The V_{O}–Nb_{Zr} pair in m-zirconium oxide (charge +1, on the O site with 3 Zr at 2.05 to 2.16 Å, atom: Nb with 6 O at 1.90 to 2.31 Å, part of the defect) was studied in r2SCAN ΔSCF (remark: such values missed their lab check, which had only other elements), where its Nb 3d core-level binding energy shift relative to substitutional Nb on the Zr site in charge state +1 equals -1.60 eV, its Nb 3d initial-state CLS vs. Nb_Zr (q = +1) equals -1.11 eV and its final-state screening term in ΔEB(Nb 3d) relative to Nb_Zr(q = +1) equals -0.49 eV.
Nb on Hf's site next to Sc on Hf's site in monoclinic HfO2 in P21/c (charge 0, atom: Nb with 7 O at 1.88 to 2.28 Å, part of the defect) was studied in HSE06 ΔSCF on r2SCAN geometries (remark: such values missed their lab check, which had only other elements), where its Nb 3d core-level binding energy shift relative to substitutional Nb on the Hf site in charge state +1 equals -0.29 eV.